Computed values

| Compound | Symmetry | Functional | Result |
|---|---|---|---|
| BaPtGa3 | Cmcm | r²SCAN | mean Bader charge (Ba) 1.25 e; mean Bader charge (Pt) -1.29 e; mean Bader charge (Ga) 0.01 e |
| SrGa2SiO6 | C2/c | r²SCAN | mean electron effective mass 0.44 m_e |
| KTl3Pu2Se6 | C2/m | r²SCAN+rVV10 | electron density of states mass 14 m_e; effective density of conduction states at 300 K 1.4e+21 per cm³; distance to the next conduction band of its spin 0.00 eV; hole mass 3.2 m_e; hole density of states mass 3.3 m_e; effective density of valence states at 300 K 1.5e+20 per cm³ |
| BaYAlS4 | P21/m | r²SCAN+rVV10 | distance to the next valence band 0.29 eV |
| Rb2Fe2O(AsO4)2 | Pnma | r²SCAN+U | net magnetic moment 0.0 μB/atom |
| RbTl(HF2)2 | I422 | r²SCAN shifted to the HSE06 gap | refractive index at long wavelengths 1.57; electronic permittivity 2.47; refractive index at 589 nm 1.59; birefringence at long wavelengths 0.007; birefringence at 589 nm 0.007; Abbe number 44 |
| Sr8GaSn2 | C2/m | r²SCAN | states at the Fermi level per eV per atom of its element (Sr 4d) 0.37; states at the Fermi level per eV per atom of its element (Ga 4s) 0.025; states at the Fermi level per eV per atom of its element (Ga 4p) 0.24; states at the Fermi level per eV per atom of its element (Sn 5s) 0.014; states at the Fermi level per eV per atom of its element (Sn 5p) 0.098 |
| Sr7La | Fm-3m | r²SCAN | colour CIELAB (L*) 83; colour CIELAB (a*) -1; colour CIELAB (b*) 2; colour CIELAB (C*) 2 |